With r2SCAN+rVV10 with HSE06 band edges, we obtain for Ag(001) on BP(110) (zinc blende structure) a Schottky barrier to the conduction band of 1.26 eV. With r2SCAN+rVV10 with HSE06 band edges, we obtain for P6$_{3}$/mmc GaS(0001) covered by C2/m As$_{2}$Te$_{3}$(001) a VBM of As$_{2}$Te$_{3}$ relative to GaS of 1.21 eV and a CBM of As$_{2}$Te$_{3}$ relative to GaS of -0.40 eV. With r2SCAN+rVV10, we obtain for Cmce Ba$_{2}$PdF$_{6}$(100)/Fm-3m GeTe(100) a work of separation of 0.58 J/m^2, a smallest cross-interface atomic separation of 2.11 angstrom and an interface dipole barrier of -0.04 eV. Calculations on Rh$_{3}$Mo deposited on a-HfO$_{2}$ with r²SCAN (remark: a learned potential made the glass; this method failed a lab check: effective work function on HfO₂) yield a WF_eff of 4.413 eV. Calculations on HfSi deposited on CdSe(000-1) with r2SCAN with HSE06 band edges (remark: this method failed a lab check: a barrier's change between two contacts on one III–V crystal; this method failed a lab check: a barrier's change between two nitrides or other such compounds on Si or Ge) yield a Schottky barrier to the conduction band of 0.77 eV and a Schottky barrier to the valence band of 0.64 eV. Calculations on a ML MoSe$_{2}$ channel with an a-SmO$_{1.09}$N$_{0.27}$ dielectric with dielectric-dependent PBE0 (remark: a learned potential made the glass; this method failed its lab check; 4f levels left out) yield a calculated insulator bandgap E$_{g}$ of 3.402 eV. Calculations on TiRh$_{3}$ deposited on AlGaN$_{2}$(000-1) with r2SCAN with HSE06 band edges (remark: this method failed its lab check) yield a Schottky barrier to the conduction band of 1.69 eV and a Schottky barrier to the valence band of 2.50 eV. With HSE, we obtain for Si→B substitution at the NiSi$_{2}$/Si(111) interface (type A) (1.95×10¹⁴ per cm²) (remark: the Fermi level reaches a band edge; a lone dopant may differ; an idealized interface; the same calculation in r2SCAN failed its lab check) a change in n-type Schottky barrier height (doped − undoped) of 0.42 eV.